1. VNi5Zn2 in I4/mmm: r²SCAN resistivity times mean free path along worst axis 23.3 ×10⁻¹⁶ Ω m²
2. Cd5Ga2Se8 in I-4m2: r²SCAN+rVV10 volume 26.9 Å³/atom
3. CdIn4P4S in R3m: r²SCAN+rVV10 theoretical least direct gap 0.93 eV
4. Ca2Ir3Al9 in C2/c: r²SCAN plasma frequency 3.35 eV, rms Fermi velocity 4.53 ×10⁵ m/s, resistivity times mean free path 21.5 ×10⁻¹⁶ Ω m², lowest plasma frequency 2.09 eV, highest plasma frequency 3.96 eV, resistivity times mean free path along best axis 16.4 ×10⁻¹⁶ Ω m²
5. YScPtZn in F-43m: r²SCAN mean Bader basin volume (Y) 14.8 Å³, mean Bader basin volume (Sc) 11.8 Å³, mean Bader basin volume (Pt) 31.4 Å³, mean Bader basin volume (Zn) 21.5 Å³
6. AgIn4SnS8 in R3m: r²SCAN states at the Fermi level 0.19 per eV per atom
7. RhAuBi2 in P-3m1: r²SCAN electrons per atom (filled shells, Rh 4d) 8.5, band centre from the Fermi level (filled shells, Rh 4d) -2.21 eV, electrons per atom (filled shells, Au 5d) 9.7, band centre from the Fermi level (filled shells, Au 5d) -4.66 eV, electrons per atom (filled shells, Bi 6s) 1.8, band centre from the Fermi level (filled shells, Bi 6s) -11.04 eV
8. TiNb2Zn in P4mm: r²SCAN field gradient Vzz (Ti) 0.93 ×10²¹ V/m², field gradient's asymmetry (Ti) 0.00, quadrupole coupling size (Ti) 5.57 MHz, highest NQR line (Ti) 1.19 MHz, field gradient Vzz (Zn) -3.41 ×10²¹ V/m², field gradient's asymmetry (Zn) 0.00
9. CaLa2Rh4As3 in P-4m2: r²SCAN quadrupole coupling size (La) 30.9 MHz, highest NQR line (La) 6.25 MHz
10. CsNa2AuO2 in Pnnm: r²SCAN shifted to the HSE06 gap onset of direct absorption at 1 per μm 3.45 eV, theoretical onset above band gap 0.26 eV, onset of direct absorption at 10 per μm 3.96 eV, direct absorption at 589 nm 0.00 per μm, efficiency of an ideal solar cell 0.5 μm thick by direct absorption 1.5 %
11. Ca2Au5Ge2 in P4/mmm: r²SCAN width of hyperbolic range 0.00 eV, mean interband ε2 from 800 to 2500 nm 37
12. Ba3LaCd4 in P4/mmm: r²SCAN electrons per atom (filled shells, Ba 5p) 6.0, band centre from the Fermi level (filled shells, Ba 5p) -14.24 eV, electrons per atom (filled shells, La 5d) 2.8, band centre from the Fermi level (filled shells, La 5d) -1.32 eV, electrons per atom (filled shells, La 4f) 0.1, band centre from the Fermi level (filled shells, La 4f) -0.73 eV
13. Sr4CmTi5O15 in C2/m: r²SCAN+U resistivity times mean free path along worst axis 52.8 ×10⁻¹⁶ Ω m², spin polarisation of current -88 %
14. Ti4NbMn5 in P4/mmm: r²SCAN mean Bader charge (Ti) 1.11 e, mean Bader charge (Nb) 0.65 e, mean Bader charge (Mn) -1.02 e
15. TaCo4Cu in F-43m: r²SCAN shear modulus 61.8 GPa, Young's modulus 168 GPa, Poisson ratio 0.36, density 11 g/cm³, hydrostatic bulk modulus 202 GPa, universal anisotropy index 0.34
16. ScZrIrPt in F-43m: r²SCAN mean Bader charge (Sc) 1.65 e, mean Bader charge (Zr) 1.77 e, mean Bader charge (Ir) -1.78 e, mean Bader charge (Pt) -1.64 e
17. Sc6InBi in P4/mmm: r²SCAN bulk modulus 64 GPa
18. NbW2B4 in Immm: r²SCAN states at the Fermi level 0.30 per eV per atom
19. Ti5Ru4Rh in P4/mmm: r²SCAN colour CIELAB (L*) 80, colour CIELAB (a*) 1, colour CIELAB (b*) -3, colour CIELAB (C*) 4
20. LaPtAl4Ge2 in R-3m: r²SCAN interband ε2 (3 eV) 12, interband ε2 (5 eV) 11
21. Sr3Cu2In7 in R-3m: r²SCAN absorption of a small sphere in water (400 to 700 nm) 18 μm²/μm³, absorption of a small sphere in water (700 to 1350 nm) 4.2 μm²/μm³
22. PtAsS in P2_13: r²SCAN nearest neighbours (As–S) 2.31 Å, nearest neighbours (Pt–As) 2.49 Å
23. K2PdO2 in Immm: r²SCAN shifted to the HSE06 gap onset of direct absorption at 1 per μm 3.99 eV, theoretical onset above band gap 0.68 eV, onset of direct absorption at 10 per μm 4.06 eV, direct absorption at 589 nm 0.00 per μm, efficiency of an ideal solar cell 0.5 μm thick by direct absorption 0.1 %
24. LaCoRu in Imma: r²SCAN reflectance (450 nm) 56 %, reflectance (550 nm) 57 %, reflectance (633 nm) 60 %, reflectance (650 nm) 60 %